DFT results

Calculations on wurtzite AlN with 8.33% Zn and 8.33% Si on the cation sublattice ((0001) film at -2% biaxial strain, one quasi-random Al40Zn4Si4N48 cell, single domain) with DFT (PBEsol) (remark: the same calculation in r2SCAN+rVV10 missed its lab check) yield a piezoelectric constant d33,f of a clamped film (along its normal) of 2.77 pm/V.
With r2SCAN+rVV10, we obtain for wurtzite-structure Al<sub>0.75</sub>Sc<sub>0.25</sub>N with 16.7% of its cation sites occupied by Ga ((0001) film at +2% biaxial strain, one quasi-random Al28Sc12Ga8N48 cell, single domain) (remark: this method missed its lab check) a piezoelectric constant d33,f of a clamped film (along its normal) of 12.11 pm/V.
With r2SCAN+rVV10, we obtain for polar orthorhombic (Pca21) HfO2 with La on 6.25% of the cation sites and compensating vacancies on 1.56% of the O sites ((001) film at +3% biaxial strain, one quasi-random Hf30La2O63 cell, single domain, axis 1 the long one and 3 along the polarization as counted from fluorite) (remark: not checked against measurements) a piezoelectric constant d33,f of a clamped film (along its normal) of -10.59 pm/V.
Calculations on polar orthorhombic (Pca21) ZrO2 with Al on 6.25% of the cation sites and compensating vacancies on 1.56% of the O sites ((111) film at +1% biaxial strain, one quasi-random Zr30Al2O63 cell, single domain, axis 1 the long one and 3 along the polarization as counted from fluorite) with DFT-LDA (remark: not checked against measurements) yield a piezoelectric constant d33,f of a clamped film (along its normal) of -0.31 pm/V.
With DFT (PBEsol), we obtain for polar orthorhombic (Pca21) ZrO2 with Er on 6.25% of the cation sites and compensating vacancies on 1.56% of the O sites ((111) film at 0% biaxial strain, one quasi-random Zr30Er2O63 cell, single domain, axis 1 the long one and 3 along the polarization as counted from fluorite) (remark: not checked against measurements) a piezoelectric constant d33,f of a clamped film (along its normal) of -1.55 pm/V.
Calculations on polar orthorhombic (Pca21) HfO2 with La on 6.25% of the cation sites and Nb on 6.25% of the cation sites ((001) film at 0% biaxial strain, one quasi-random Hf28La2Nb2O64 cell, single domain, axis 1 the long one and 3 along the polarization as counted from fluorite) with r2SCAN meta-GGA (remark: not checked against measurements) yield a piezoelectric constant d33,f of a clamped film (along its normal) of -4.00 pm/V.
With r2SCAN+rVV10, we obtain for wurtzite-structure AlN ((0001) film at 0% biaxial strain, single domain) (remark: not checked against measurements) a piezoelectric constant d33,f of a clamped film (along its normal) of 3.93 pm/V.
With DFT-LDA, we obtain for wurtzite GaN with 16.7% Zn and 16.7% Ti on the cation sublattice ((0001) film at -2% biaxial strain, one quasi-random Ga32Zn8Ti8N48 cell, single domain) (remark: the same calculation in r2SCAN+rVV10 missed its lab check) a piezoelectric constant d33,f of a clamped film (along its normal) of 1.75 pm/V.
Calculations on Be-doped polar orthorhombic Hf<sub>0.5</sub>Zr<sub>0.5</sub>O<sub>2</sub> (Pca2₁) with Be on 3.12% of cation sites and charge-compensating vacancies on 1.56% of O sites ((111) film at 0% biaxial strain, one quasi-random Zr16Hf15BeO63 cell, single domain, axis 1 the long one and 3 along the polarization as counted from fluorite) with DFT (PBEsol) (remark: not checked against measurements) yield a piezoelectric constant d33,f of a clamped film (along its normal) of -1.64 pm/V.
Calculations on Al-doped polar orthorhombic Hf<sub>0.5</sub>Zr<sub>0.5</sub>O<sub>2</sub> (Pca2₁) with Al on 6.25% of cation sites and charge-compensating vacancies on 1.56% of O sites ((111) film at +1% biaxial strain, one quasi-random Hf15Zr15Al2O63 cell, single domain, axis 1 the long one and 3 along the polarization as counted from fluorite) with r2SCAN meta-GGA (remark: not checked against measurements) yield a piezoelectric constant d33,f of a clamped film (along its normal) of -1.57 pm/V.
With r2SCAN+rVV10, we obtain for wurtzite-structure AlN with 8.33% of its cation sites occupied by Lu ((0001) film at +1% biaxial strain, one quasi-random Al44Lu4N48 cell, single domain) (remark: this method missed its lab check) a piezoelectric constant d33,f of a clamped film (along its normal) of 6.30 pm/V.
Calculations on polar orthorhombic (Pca21) HfO2 with Gd on 12.5% of the cation sites and compensating vacancies on 3.12% of the O sites ((111) film at -2% biaxial strain, one quasi-random Hf28Gd4O62 cell, single domain, axis 1 the long one and 3 along the polarization as counted from fluorite) with r2SCAN+rVV10 (remark: not checked against measurements) yield a piezoelectric constant d33,f of a clamped film (along its normal) of -2.40 pm/V.